crystal, system, method, specific surface energy [J/m²]
cuprostibite (Cu2Sb), "(001) facet, 12.3 Å slab", PET-OMAD-S (machine-learned potential), 0.50
B2 FeRh, "(110) facet, 4.3 Å slab", PET-OMat-S (machine-learned potential), 1.85